Calculated properties

HSE06 on r²SCAN geometries run on InGaZnO₄ in a low-density amorphous state at 5.24 g/cm³, In atom (bonded to 5 O; 3.38 Å from the defect) at interstitial H (charge +1; as a hydroxyl; nearest metals Ga at 2.5 Å, Zn at 2.5 Å, Zn at 2.9 Å, In at 3.1 Å and In at 3.4 Å) (remark: such values missed their lab check, which had only other elements; a learned potential made the glass) finished: C_Q(¹¹⁵In) = -384 MHz